Calculated properties

[PBEsol on HSE06 geometries] m-hafnium oxide, pair made of a magnesium atom occupying a hafnium lattice site and a scandium atom occupying a hafnium lattice site, charge 0, spin 1/2, about C1 symmetry, nucleus: O with 1 O at 1.33 Å, 1 Sc at 2.28 Å, 1 Hf at 2.30 Å and 1 Mg at 2.44 Å, with the most spin (remark: the sign means little, as η is near 1): e²qQ/h for ¹⁷O = -14.0 MHz
[r2SCAN on HSE06 geometries] monoclinic ZrO2 (space group P21/c), Ir on Zr's site, charge 0, spin 1/2, about C1 symmetry, nucleus: O with 1 Ir at 2.12 Å and 3 Zr at 2.18 to 2.41 Å, 2.12 Å from the atom with the most spin: e²qQ/h for ¹⁷O = -4.16 MHz, integrated spin magnetization in the atom's Voronoi volume = 0.026 electrons
[r2SCAN on HSE06 geometries] corundum (alumina), pair made of a chlorine atom occupying an oxygen lattice site and a gallium atom occupying an aluminum lattice site, charge +2, spin 1/2, about C1 symmetry, nucleus: O with 4 Al at 1.90 to 2.10 Å, 2.34 Å from the atom with the most spin: e²qQ/h for ¹⁷O = -3.69 MHz, integrated spin magnetization in the atom's Voronoi volume = 0.313 electrons